Computed values

Within rev-vdW-DF2, CpH adsorbed on Al-terminated D023-ZrAl3(110) (remark: this method missed its lab check on binding energies) is found to have a harmonic free energy of adsorption at 10 Pa (200 °C) of 0.13 eV, a harmonic free energy of adsorption at 10 Pa (300 °C) of 0.39 eV and a harmonic free energy of adsorption at 10 Pa (400 °C) of 0.66 eV.
(CH3)3CNH2 on Pt(111) was studied in optB88-vdW//rev-vdW-DF2 (remark: the same calculation in rev-vdW-DF2 missed its lab check on binding energies), where its harmonic free energy of adsorption at 10 Pa (200 °C) equals -0.28 eV, its harmonic free energy of adsorption at 10 Pa (300 °C) equals -0.02 eV and its harmonic free energy of adsorption at 10 Pa (400 °C) equals 0.24 eV.
AlH2(dmap) adsorbed on Al/Cu-terminated θ-CuAl2(101) (dmap: 1-dimethylamino-2-propoxide) was studied in r2SCAN+rVV10//rev-vdW-DF2 (remark: the same calculation in rev-vdW-DF2 missed its lab check on binding energies; a bond is so stretched that an adsorbate may be little more than its pieces), where its harmonic free energy of adsorption at 10 Pa (200 °C) equals -0.84 eV, its harmonic free energy of adsorption at 10 Pa (300 °C) equals -0.55 eV and its harmonic free energy of adsorption at 10 Pa (400 °C) equals -0.27 eV.
Al(N(CH3)2)2(Me-amd) adsorbed on Al/Rh-terminated RhAl(110) (Me-amd: N,N'-dimethylacetamidinate) was studied in r2SCAN+rVV10//rev-vdW-DF2 (remark: the same calculation in rev-vdW-DF2 missed its lab check on binding energies), where its harmonic free energy of adsorption at 10 Pa (400 °C) equals -0.22 eV.
CHCCHCO on Rh(100) was studied in rev-vdW-DF2 (remark: this method missed its lab check on binding energies), where its harmonic free energy of adsorption at 10 Pa (200 °C) equals -3.06 eV, its harmonic free energy of adsorption at 10 Pa (300 °C) equals -2.76 eV and its harmonic free energy of adsorption at 10 Pa (400 °C) equals -2.45 eV.
MoO2Br2 adsorbed on the (110) facet of tetragonal-phase MoSi2 terminated by molybdenum and silicon was studied in rev-vdW-DF2 (remark: this method missed its lab check on binding energies), where its harmonic free energy of adsorption at 10 Pa (200 °C) equals -2.49 eV, its harmonic free energy of adsorption at 10 Pa (300 °C) equals -2.20 eV and its harmonic free energy of adsorption at 10 Pa (400 °C) equals -1.91 eV.
Al(CH3)3 adsorbed on Al/Ru-terminated RuAl(110) was studied in optB88-vdW//rev-vdW-DF2 (remark: the same calculation in rev-vdW-DF2 missed its lab check on binding energies), where its harmonic free energy of adsorption at 10 Pa (200 °C) equals -0.35 eV, its harmonic free energy of adsorption at 10 Pa (300 °C) equals -0.07 eV and its harmonic free energy of adsorption at 10 Pa (400 °C) equals 0.21 eV.
Within rev-vdW-DF2, AlClF2 adsorbed on the Al-terminated Ni2Al3(10-11) surface (remark: this method missed its lab check on binding energies) is found to have a harmonic free energy of adsorption at 10 Pa (200 °C) of -1.27 eV, a harmonic free energy of adsorption at 10 Pa (300 °C) of -1.01 eV and a harmonic free energy of adsorption at 10 Pa (400 °C) of -0.75 eV.
CH3CHCHC(CH3)O on the Al/Cu-terminated η2-CuAl(001) surface, with a the longest and b the shortest cell axis was studied in optB88-vdW//rev-vdW-DF2 (remark: the same calculation in rev-vdW-DF2 missed its lab check on binding energies), where its harmonic free energy of adsorption at 10 Pa (200 °C) equals -1.52 eV, its harmonic free energy of adsorption at 10 Pa (300 °C) equals -1.21 eV and its harmonic free energy of adsorption at 10 Pa (400 °C) equals -0.92 eV.